Computed values

Formula	Space group	Method	Result
monoclinic MnSO3·3H2O	-	hybrid DFT (HSE06)	theoretical energy gap 6.22 eV
Co2IrPt	R-3m	DFT (r2SCAN)	net magnetization 1.08 T; spin polarization P at the Fermi energy -67 %